DFT results

At the DFT (r2SCAN) level, the Cu-F complex (substitutional Cu and off-center substitutional F on two Ru sites) in ruthenium metal (Ru) (P63/mmc, no. 194) (supercell of 96 sites, pair distance 3.19 Å, ideal sites 2.65 Å apart, no shared host neighbours, F with 3 neighbouring Ru) (remark: this method missed its lab check on indium's pairs in Cu and Ag; may include binding to the vacancy beside F) shows a binding energy (positive if they attract) of 0.243 eV.

According to PBEsol on rescaled r²SCAN geometries, the Mn_Mo-C_i pair in molybdenum (Mo) (Im-3m, no. 229) (108-site supercell, pair separation 1.85 Å, 4 common host neighbors, C coordinated by 5 Mo) (remark: not checked against measurements; the functionals find different magnetic states; the interaction reaches far, so further shells and periodic images may matter) has a binding energy (positive if they attract) of 1.028 eV.